## clean Mo(110) vs. β-Si3N4(0001) bearing 6.0 OH/nm² and 6.0 NH/nm², initial uptake of MoCl5 after the inhibitor butanal (100 Pa; a full layer wherever it stays), 10 Pa precursor partial pressure
transition-state theory on optB88-vdW//r2SCAN+rVV10 (no better than guessing on published processes) results
remark: r2SCAN+rVV10 missed its lab check on sticking probabilities; first steps on ideal surfaces, not a film's selectivity; the limits are for a further step that takes 1 s or no time; the slab has a lower form; this approach missed its lab check on selectivity; uptake on Mo(110) is rough; uptake on hydroxylated Si3N4 may be too high
lower limit of log10 of the uptake rate on Mo(110) over that on hydroxylated Si3N4 (250 °C): -3.0
lower limit of log10 of the uptake rate on Mo(110) over that on hydroxylated Si3N4 (400 °C): -2.2
lower limit of log10 of the uptake rate on Mo(110) over that on hydroxylated Si3N4 (550 °C): -4.3
upper limit of log10 of the uptake rate on Mo(110) over that on hydroxylated Si3N4 (250 °C): 4.1
upper limit of log10 of the uptake rate on Mo(110) over that on hydroxylated Si3N4 (400 °C): 2.3
upper limit of log10 of the uptake rate on Mo(110) over that on hydroxylated Si3N4 (550 °C): 1.8